Calculated properties

We ran transition-state theory on PBEsol with r2SCAN+rVV10's prefactor on a lone Cu adatom on Cu(100) strained biaxially by −1.5% (remark: not checked against measurements) and found that its single-path hopping rate in the most favourable direction at 25 °C is 450 s⁻¹, its single-path hopping rate in the most favourable direction at 100 °C is 44000 s⁻¹, its single-path hopping rate in the most favourable direction at 250 °C is 8.1e+06 s⁻¹ and its single-path hopping rate in the most favourable direction at 400 °C is 1.5e+08 s⁻¹.